| Compound | Symmetry | System | lab value | Method | Remark | E_surf [J/m²] |
|---|---|---|---|---|---|---|
| Cu3Sn | P63/mmc | (0001) surface, 4.3 Å film | - | LDA | doubtful: it includes the strain energy of another functional's geometry | 1.29 |
| beta-Si3N4(0001) surface | - | thickness t = 5.9 Å | Si3N4 (phase not stated): mean surface energy 1.8 J/m² (clean powder surface) | PET-OMAD-S (machine-learned potential) | - | 2.75 |
| face-centered cubic Ag(111) surface | - | thickness t = 12.0 Å | Ag (Fm-3m): mean surface energy 1.13 J/m² (solid-vapor) | SCC-DFTB (tight binding) | - | 1.10 |
| rock-salt TiC(110) surface | Fm-3m, cubic | thickness t = 9.2 Å | TiC (Fm-3m): mean surface energy 1.19 J/m² (polycrystal) | MACE-MPA-0 (machine-learned potential) | - | 3.44 |
| Cd2ZnTe3 | Imm2 | (100) surface, 8.9 Å film | - | r2SCAN+D3(BJ) | doubtful: it includes the strain energy of another functional's geometry | 0.38 |
| InGaPSb | P3m1 | (11-20) surface, 4.2 Å film | - | PET-MAD-S 1.6 (machine-learned potential) | - | 0.30 |
| GaScO3(100) surface | Pnma, orthorhombic | thickness t = 10.8 Å | - | PBE | - | 1.30 |
| AlIn4P3As2(11-20) surface | R3m, rhombohedral | thickness t = 6.2 Å | - | LDA | - | 0.77 |